DFT results

| formula | space group | functional | result |
|---|---|---|---|
| CaCo2Ga2 | P4/nmm | r²SCAN | shortest Co–Ga distance 2.36 angstrom; shortest Ca–Co distance 3.10 angstrom |
| C18H14F4I2N4 | C2/m | r2SCAN+rVV10 | shortest C–H distance 1.08 angstrom; shortest C–F distance 1.34 angstrom; shortest C–N distance 1.34 angstrom; C–C nearest-neighbor distance 1.39 angstrom; shortest C–I distance 2.08 angstrom |
| LaSeSn | P4/nmm | r2SCAN+rVV10 | Sn–Sn nearest-neighbor distance 2.97 angstrom; shortest La–Se distance 3.05 angstrom |
| C8H10FN3O5 | P2_1 | r2SCAN+rVV10 | shortest C–F distance 1.39 angstrom |
| AcNaSe2 | R-3m | r2SCAN+rVV10 | shortest Ac–Se distance 3.11 angstrom; shortest Na–Se distance 3.11 angstrom |
| Ca3P4Pd7 | C2/m | r²SCAN | shortest Pd–P distance 2.40 angstrom; shortest Ca–Pd distance 2.92 angstrom; shortest Ca–P distance 2.93 angstrom |
| Mg2PdPt9 | P4/mmm | r²SCAN | shortest Mg–Pt distance 2.77 angstrom; shortest Pd–Pt distance 2.77 angstrom; Pt–Pt nearest-neighbor distance 2.77 angstrom |
| Ag2Sn2Sr | C2/m | r²SCAN | shortest Ag–Sn distance 2.78 angstrom; shortest Sr–Sn distance 3.57 angstrom |
| Cu2Pt2Ti | C2/m | r²SCAN | shortest Ti–Pt distance 2.61 angstrom; Cu–Cu nearest-neighbor distance 2.64 angstrom |
| C2H30MgO18S2 | R-3 | r2SCAN+rVV10 | shortest H–O distance 0.97 angstrom; shortest H–C distance 1.09 angstrom; shortest O–S distance 1.47 angstrom; shortest Mg–O distance 2.05 angstrom |
| K2MnPu2Se6 | C2/m | r2SCAN+rVV10 | shortest Mn–Se distance 2.70 angstrom; shortest Pu–Se distance 2.83 angstrom; shortest K–Se distance 3.27 angstrom |
| MgIn | C2/m | r²SCAN | shortest Mg–In distance 3.08 angstrom |
| AsLaNRu2 | Cmcm | r²SCAN | shortest Ru–N distance 1.89 angstrom; shortest Ru–As distance 2.51 angstrom; shortest La–N distance 2.72 angstrom |
| BrCl2Li6N | C2/m | r²SCAN | shortest Li–N distance 1.91 angstrom; shortest Li–Cl distance 2.40 angstrom; shortest Li–Br distance 2.53 angstrom |
| CaNiO8P2Sr | P-1 | r2SCAN+U | shortest P–O distance 1.51 angstrom; shortest Ni–O distance 2.00 angstrom; shortest Ca–O distance 2.26 angstrom; shortest Sr–O distance 2.55 angstrom |
| GaLa3O | P4/mmm | r²SCAN | shortest La–O distance 2.43 angstrom; shortest La–Ga distance 3.22 angstrom |